Simulation summary

Compound & Space group & Functional & Remark & Result & observed \\
\hline
InHF2 & P4/mmm & GW (G₀W₀@PBE) & - & computed smallest direct gap 4.847 eV & - \\
Ga2ScB3As6 & P3m1, trigonal & PW91 & doubtful & density of states within about 0.4 eV of the Fermi level 0.177 states/eV per atom & - \\
Li2CO3 & C2/c, monoclinic & PBE & - & lowest optical phonon at the zone centre (negative if imaginary) -166.6 cm⁻¹; mean electronic relative permittivity 2.648; long-wavelength refractive index (mean over directions) 1.627 & refractive index 1.43 (monoclinic, at 589 nm, lower of two listed values) \\
indium antimonide InSb & Immm, orthorhombic & LDA & - & computed band gap 0.00 eV & InSb (sphalerite, F-43m): band gap 0.17 eV (300 K, direct) \\